[SevenNet-l3i5 (machine-learned potential)] TiHfSrBaO6 (space group F-43m, #216): formation energy per atom = -3.23 eV atom⁻¹
[rVV10] ReMoS4 (space group P-6m2, #187): formation energy per atom = -0.66 eV atom⁻¹